Calculated properties

At the PET-OMat-S (machine-learned potential) level, ZrRu3C (Pm-3m) (at 6 GPa) (remark: without LO-TO splitting) shows a top optical phonon of 542 cm-1.
According to TPSS, SnSi₄C₅ (P3m1, No. 156) (+3% [1-100] uniaxial strain) has a theoretical band gap of 0.79 eV.
According to LDA, LiAu3O2 (R-3m) has a hole mass (harmonic mean over directions) of 0.232 m_e, a shear modulus (Hill average) of 6.34 GPa, a Young's modulus (Hill average) of 18.70 GPa, an elastic constant C11 of 122.7 GPa and an elastic constant C12 of 112.3 GPa.
According to GW (G0W0@PBE), wurtzite MgTe (P6₃mc, No. 186) (+1.5% (0001) biaxial strain, out-of-plane dimension fixed) has a theoretical band gap of 3.33 eV. In experiments on unstrained MgTe (β, wurtzite, P63mc), the band gap is 3.49 eV (direct).